* hexagonal La2O3 [P-3m1], Y on La's site next to Y on La's site, charge 0: r²SCAN (remark: such values missed their lab check) initial-state O 1s binding-energy shift from the perfect crystal (mean over 2 atoms 1.4 Å from the defect's centre) -0.11 eV, initial-state O 1s binding-energy shift from the perfect crystal (mean over 4 atoms 3.0 Å from the defect's centre) -0.03 eV, initial-state O 1s binding-energy shift from the perfect crystal (mean over 4 atoms 3.5 Å from the defect's centre) -0.02 eV, initial-state O 1s binding-energy shift from the perfect crystal (one atom 4.5 Å from the defect's centre) -0.04 eV, initial-state O 1s binding-energy shift from the perfect crystal (one atom 4.6 Å from the defect's centre) -0.04 eV